PaTaC2 (R-3m, No. 166), neutral carbon vacancy, under carbon-rich conditions; r²SCAN; ΔE_f: 1.90 eV
Pt2Ga3Ge (Pn-3m, No. 224); r²SCAN; shear modulus μ: 20 GPa; E-modulus: 57 GPa
LaUO4 (I41/amd); r²SCAN; density: 8.83 g/cc; energy above the convex hull of competing phases: 70 meV per atom; cohesive energy of the solid: 7.14 eV/atom
As2TeSe2 (Pnma, No. 62); r2SCAN+rVV10; net spin moment: 0.00 μB per atom
Cs2ZnTe2 (P-4m2); r2SCAN+rVV10; formation energy per atom: -0.91 eV/atom
CaMn(BO3)2 (R-3, No. 148); HSE06 (remark: the magnetic order is undecided); largest atomic magnetic moment: 2.63 μB; J_s: 0.00 T; magnetic energy difference ΔE = E_other − E_FM (lowest-energy other order): 0.0 meV per magnetic atom
AgIn5Te4Se4 (P-42m, No. 111); r2SCAN+rVV10; net spin moment: 0.00 μB per atom
Ag2SiSe3 (Cmc21); r2SCAN+rVV10; shear modulus μ: 12 GPa; E-modulus: 34 GPa
Bi12MoO20 (I23); r2SCAN+rVV10; formation energy per atom: -1.40 eV/atom
KBaNb5O9 (P4mm); r²SCAN; bulk modulus B_0: 190 GPa
AgBe4VO7 (P63mc, No. 186); r²SCAN; bulk modulus B_0: 216 GPa
CaAs (P-62m, No. 189); r²SCAN; bulk modulus B_0: 50 GPa
Sc2Si2Te3S3 (P1); r2SCAN+rVV10; net spin moment: 0.00 μB per atom
Rb3HTe (Pm-3m, No. 221); r2SCAN+rVV10; bulk modulus B_0: 16 GPa
Nd8Ni4O17 (I41/amd, No. 141); r2SCAN+U; atomic volume: 12.5 Å3/atom
Zr15WN16(110) surface (Cmmm, No. 65); the study of adsorption in HSE06+D4 (starting from r2SCAN's structures); HSE06+D4 adsorption energy of hydrogen: -1.03 eV; HSE06+D4 adsorption energy of nitrogen: -0.71 eV; HSE06+D4 adsorption energy difference (H minus N): -0.32 eV
Tc2Ga3Si (P4mm); r²SCAN; computed band-gap energy: 0.00 eV
Ni5V2O8 (Immm); r2SCAN+U; bulk modulus B_0: 187 GPa
LiAlSi2O6 (C2/c); r²SCAN; formation energy per atom: -3.03 eV/atom [observed: formation enthalpy = -730.1 kcal/mol (α spodumene, 298 K)]
CdGeTeO6(0001) surface (P312, No. 149), on: cation; r²SCAN; energy change upon H2O adsorption on a metal or metalloid ion: -1.18 eV; energy change upon NH3 adsorption on a metal or metalloid ion: -1.44 eV; adsorption energy difference (H2O minus NH3) at a metal or metalloid cation site: 0.26 eV
Th3MnSi5 (Imma, No. 74); r²SCAN; density: 7.98 g/cc; energy above the convex hull of competing phases: 15 meV per atom; cohesive energy of the solid: 5.59 eV/atom; total DOS at the Fermi energy: 0.51 per eV per atom
Co3Ni2AuTe2(0001) surface (P3m1, No. 156); r²SCAN; E_surf: 0.07 J/m²
Sr2ZrGeO6 (I4/m, No. 87); r²SCAN; atomic volume: 12.4 Å3/atom
NbNF (Imma, No. 74); r²SCAN; net spin moment: 0.00 μB per atom
LiAgF4(100) surface (I4/mcm, No. 140); HSE06, as a correction to r2SCAN+rVV10 (remark: the crystal distorts in a learned potential); HSE06 ionization potential: 10.49 eV; E_vac − E_CBM (HSE06, most stable face): 7.41 eV
LaNd2O4 (R-3m, No. 166); r²SCAN; formation energy per atom: -3.38 eV/atom
Al2S3 (P321, No. 150); vdW-DF3-opt2; interlayer slip barrier per unit area: 0.24 meV/Å²; sliding energy barrier (higher value if there are two interlayer gaps): 0.25 meV/Å²
Y26Ni5Co9Si13I25(0001) surface (R3, No. 146); r²SCAN; r2SCAN molecular adsorption energy of H2: -0.55 eV
YSi3 (R-3m, No. 166); r2SCAN+rVV10; net spin moment: 0.00 μB per atom
MnGaO3 (P-1, No. 2); r²SCAN; formation energy per atom: -2.06 eV/atom
Ba2LaFe2O6F (P4/nmm, No. 129); r2SCAN+U; weighted surface energy of the Wulff shape: 0.59 J/m²; Wulff area fraction of the main facet family: 58 %; flatness of the Wulff polyhedron: 3.02; Wulff shape elongation: 1; energy of formation of a 5 nm nanocrystal: -2.773 eV/atom
In2Te5 (C2/m, No. 12); r2SCAN+rVV10; computed band-gap energy: 0.82 eV